La$_2$Pt$_2$SbP(11$\bar{2}$0) slab (space group #156), 6.6 Å thick film / PET-OMat-S (machine-learned potential) / specific surface energy: 0.95 J/m^2
CuSn2GaO4 (space group C2/m), (100) surface, 11.3 Å film / r2SCAN / ionization potential: 4.71 eV
palmierite-type Ba3Nb2O8 (space group R-3m) / optB86b-vdW / theoretical largest E$_g$ near the Fermi energy: 4.702 eV / theoretical E$_{gap}$ (HOMO-LUMO): 4.702 eV
Ni$_2$Sn(11$\bar{2}$0) slab (space group #194), 8.5 Å thick film / LDA / electron work function: 4.90 eV